Q: What does r2SCAN meta-GGA give for corundum-type Mg4Ta2O9(10-12) surface [P-3c1]?
A: The semilocal IP is 7.47 eV and the electron affinity (semilocal DFT) is 2.62 eV.

Task: estimate the r²SCAN+rVV10 result for the (010) surface of LiAlGe2Se4 [P21/c] (against: water).
Answer: semilocal IP 5.59 eV and electron affinity (semilocal DFT) 3.64 eV

Task: estimate the r²SCAN+rVV10 result for the (100) surface of Rb2K4Mg3Si3Te6Se6 [Cmm2].
Answer: semilocal IP 3.16 eV and electron affinity (semilocal DFT) 1.02 eV

Q: What does r2SCAN meta-GGA give for Rb3DySc2O6(0001) surface [P63/mcm] (remark: 4f levels left out)?
A: The semilocal IP is 1.20 eV and the electron affinity (semilocal DFT) is -2.89 eV.

Q: What does r2SCAN meta-GGA give for the (0001) surface of SrTa2O6 [P-31m] (against: SiC)?
A: The semilocal IP is 5.17 eV and the electron affinity (semilocal DFT) is 0.18 eV.

Q: What does r²SCAN+rVV10 give for Ba3CaAs2F2(10-1) surface [P21] (remark: about 0.3 eV more on a face of like energy)?
A: The semilocal IP is 2.87 eV and the electron affinity (semilocal DFT) is 1.10 eV.

Task: estimate the r²SCAN+rVV10 result for Sc4Cr5MoO24(010) surface [Cmm2].
Answer: semilocal IP 9.00 eV and electron affinity (semilocal DFT) 6.90 eV

Task: estimate the r²SCAN+rVV10 result for Mg2HfO4(001) surface [P4122] (atoms: as cut).
Answer: semilocal IP 5.08 eV and electron affinity (semilocal DFT) -0.51 eV